r²SCAN predicts that ordered Si0.5Ge1.5N2O in P1, no. 1 (biaxially strained by +4.5% in the (001) plane) (remark: doubtful: two programs disagree under PBEsol) has a strain energy of 39.15 meV atom⁻¹.
SevenNet-0 (machine-learned potential) gives FeCo2Ni in I-4m2, no. 119 (biaxially strained by -1.6% in the (001) plane) a strain energy of 2.343 meV atom⁻¹ and a half-trace of the in-plane stress tensor (compression negative) of -2.247 GPa.
PBEsol gives stannite-type Cu2ZnSiTe4 (+3% biaxial (110) strain at constant perpendicular cell length) a strain energy of 18.36 meV atom⁻¹ and a half-trace of the in-plane stress tensor (compression negative) of 3.586 GPa.
PET-MAD-S 1.6 (machine-learned potential) predicts that Pd5Zn3 in Cmmm, no. 65 (biaxially strained by -1.5% in the (010) plane) has a strain energy of 4.285 meV atom⁻¹ and a half-trace of the in-plane stress tensor (compression negative) of -3.305 GPa.
PBEsol gives AlSiSb in P3m1, no. 156 (biaxially strained by -1.5% in the (11-20) plane) a strain energy of 4.671 meV atom⁻¹ and a half-trace of the in-plane stress tensor (compression negative) of -1.899 GPa.
PET-OMat-S (machine-learned potential) predicts that Nb5CrMn4 in P4/mmm, no. 123 (biaxially strained by -3% in the (001) plane) has a strain energy of 35.88 meV atom⁻¹ and a half-trace of the in-plane stress tensor (compression negative) of -13.62 GPa.
PET-OMat-S+D3(BJ) (machine-learned potential) gives Li4NCl in R-3m, no. 166 (biaxially strained by +1.5% in the (10-10) plane) a strain energy of 1.613 meV atom⁻¹ and a half-trace of the in-plane stress tensor (compression negative) of 1.456 GPa.
MACE-MPA-0 (machine-learned potential) gives BaMgAg2Al in I-4m2 (+0.5% uniaxial strain along [110]) a strain energy of 0.057 meV atom⁻¹ and a stress along the uniaxial loading direction (positive for tension) of 0.145 GPa.
r2SCAN+rVV10 gives In2B4PSb5 in P3m1, no. 156 (biaxially strained by -0.75% in the (0001) plane) (remark: doubtful) a strain energy of 0.156 meV atom⁻¹.
PET-OMAD-S (machine-learned potential) gives TiNbMoAl2 in P-1 (+2% uniaxial strain along [001], other dimensions held) a strain energy of 4.234 meV atom⁻¹ and a stress along the uniaxial loading direction (positive for tension) of 4.208 GPa.
PET-OMat-S (machine-learned potential) gives Si2CN4 in Aea2, no. 41 (biaxially strained by -4.5% in the (010) plane) a strain energy of 31.79 meV atom⁻¹ and a half-trace of the in-plane stress tensor (compression negative) of -8.340 GPa.
r2SCAN+D3(BJ) gives IF5 in Cmc2_1, no. 36 (+3% biaxial (001) strain at constant perpendicular cell length) a strain energy of 0.092 meV atom⁻¹ and a half-trace of the in-plane stress tensor (compression negative) of 0.742 GPa.